{"formula": "clean Cu(111)", "case": "reaction RuO4 → RuO3* + O* at a full inhibitor layer of butylphosphonic acid (bound by BuPO3H2 → PC4H10O3* + ½ H2; 5.4 per nm²), 1.48 nm² supercell", "xc": "r²SCAN+rVV10", "remark": "not checked against measurements; a higher saddle may lie on the way; from a constrained structure, not a true saddle; the inhibitors move aside, over an unknown barrier", "transition-state energy (relative to the separated reactants) [eV]": 0.83, "shift of the transition-state energy by the inhibitor (inhibited less uninhibited surface, each at its best site) [eV]": 3.64}
{"formula": "GaAs", "sg": "F-43m", "case": "As recoil, 144-atom simulation box at 0 K, one trajectory at recoil energy 17.2 eV, 4 bonded Ga neighbours, knock-on along [0.32 -0.48 1] at 26° to the direction towards one of them, Ga atom 2.2 Å forward along the recoil axis and 1.1 Å off it", "xc": "RPBE on r²SCAN geometries", "remark": "not checked against measurements", "energy stored in the relaxed damage [eV]": 4.44}
{"formula": "gaseous Ta(OMe)5⁻", "case": "doublet, anion of: pentamethoxotantalum", "xc": "ωB97X-D3(BJ)", "remark": "the ion is at best metastable", "Hirshfeld charge on the Ta atom [e]": 0.69, "least positive Hirshfeld charge on one methoxo ligand [e]": -0.37, "most positive Hirshfeld charge on one methoxo ligand [e]": -0.30, "Hirshfeld spin population on the Ta atom": 0.78, "lowest Hirshfeld spin population on one methoxo ligand": 0.01, "highest Hirshfeld spin population on one methoxo ligand": 0.06}
{"formula": "reaction Ir(MeCp)(cod)(g) + 75/2 O3(g) → Ir(s) + 14 CO2(g) + 75/2 O2(g) + 19/2 H2O(g)", "case": "cod: 1,5-cyclooctadiene", "xc": "ωB97M-V with measured sublimation enthalpies", "remark": "this method missed its lab check", "reaction enthalpy at 298 K [eV]": -151.94}
{"formula": "amorphous In2O3", "case": "In atom (bonded to 6 O; to 5 O without the defect; 2.90 Å from the defect) at interstitial H (charge -1; as a hydroxyl; nearest metals In at 2.7 Å, In at 2.9 Å, In at 2.9 Å, In at 3.0 Å and In at 3.2 Å)", "xc": "DFT-r2SCAN", "remark": "not checked against measurements; a learned potential made the glass; the structure isn't a minimum in HSE06; it may ionize in a larger cell; metals trap two of the electrons, and in HSE06 such forms are almost never as stable as charge +1; includes a lasting rearrangement of the glass; without the cell's charged background, about 0.2 eV higher per unit of positive charge; with the core hole its sign may differ", "initial-state In 1s binding-energy shift (relative to its element's mean in the defect-free film) [eV]": 0.02, "initial-state In 1s binding-energy shift (relative to the same atom without the defect) [eV]": 0.17}
{"formula": "InGaZnO4 in a low-density amorphous state at 5.24 g/cm³", "case": "O atom (bonded to 1 In, 1 Ga and 1 Zn; 3.31 Å from the defect) at an O vacancy holding one H (charge +1; as H on metal; the missing O was bonded to 1 In, 1 Ga and 1 Zn; nearest metals Zn at 1.8 Å, In at 2.0 Å, Ga at 2.8 Å, Zn at 3.0 Å and Zn at 3.3 Å)", "xc": "HSE06 on r²SCAN geometries", "remark": "such values missed their lab check; a learned potential made the glass; the structure isn't a minimum in HSE06", "quadrupole coupling C_Q of ¹⁷O [MHz]": -4.20}
{"formula": "α-cristobalite SiO2(101) with 4.9 single silanols per nm²", "case": "etch step (*NH)SiF3 + H2O(g) → *NH2 + SiF3(OH)(g) (H2O breaking the last Si-N back bond), 1.63 nm² cell", "xc": "HSE06-D3(BJ)//r²SCAN+rVV10 with a CCSD(T) cluster correction", "remark": "r2SCAN+rVV10 missed its lab check on barriers", "activation barrier (from the adsorbed state) [eV]": 1.57, "transition-state energy (relative to the separated reactants) [eV]": 0.80, "reverse barrier (from the adsorbed products) [eV]": 1.83}
{"formula": "4H-SiC", "sg": "P63mc", "case": "Hf-on-C substitution (Hf_C), polytype 4H, h site, charge q = +2, relaxed off-site into a configuration resembling Hf_i–V_C, free-carrier scattering omitted, defect density 1e20/cm³, directional average", "xc": "r²SCAN + T-matrix and Boltzmann transport", "remark": "this method missed its lab check on dopants that give free carriers; the defect's scattering is probably a little low", "lattice thermal conductivity at 200 K [W/(m K)]": 136, "lattice thermal conductivity at 400 K [W/(m K)]": 75.9, "lattice thermal conductivity at 600 K [W/(m K)]": 57.7}
{"formula": "unsupported 4-cation-layer HfO2 (110) slab cleaved from the tetragonal P42/nmc phase", "case": "hkl for a 3.6 × 3.6 × 5.2 Å cell, adsorbate-free, in-plane cell optimized, symmetry enforced, areas quoted as cleaved", "xc": "PBEsol on r²SCAN+rVV10 geometries", "remark": "not checked against measurements", "energy of the crystal that it was cut from relative to the bulk monoclinic (P21/c) phase [meV per cation]": 134.8}
{"formula": "interstitially incorporated Cu in amorphous TaC", "case": "initially placed in the largest voids and relaxed, averaged over sites", "xc": "RPBE on r²SCAN geometries", "remark": "not checked against measurements; a learned potential made the glass; the glass settled further at some sites", "solution energy (against bulk Cu) [eV]": 0.03}
{"formula": "aqueous oxidation of the Si-Si bond of Si(BH3⁻)(SiH3)(OH)-SiH3 (a cluster model of silicon with boron) by peracetic acid", "case": "microsolvated by 3 additional waters, 1 mol/L etchant, concerted oxidation", "xc": "r²SCAN-D4/SMD//B3LYP-D4", "remark": "this method missed its lab check", "Gibbs energy barrier at 25 °C (largest rise from the reactants or any minimum reached first) [kJ/mol]": 57.2, "log10 of the Eyring rate per bond in s⁻¹ (25 °C, 1 mol/L of etchant)": 2.8}
{"formula": "gaseous ScS", "case": "name: scandium monosulfide", "xc": "B2GP-PLYP-D3(BJ)//ωB97X-D3(BJ)", "remark": "not checked against measurements", "vertical ionization energy [eV]": 6.55, "adiabatic ionization energy [eV]": 6.58, "vertical electron affinity [eV]": 1.48, "adiabatic electron affinity [eV]": 1.55, "anion vertical detachment energy [eV]": 1.55}